Calculated properties

* Ta3Br4Cl4, sheet: PET-OMAD-S (machine-learned potential) (remark: doubtful: the cell and its end members may not have kept one structure) E_mix (reference: Ta3Br8 and Ta3Cl8 sheets of the same type) 2.151 meV per atom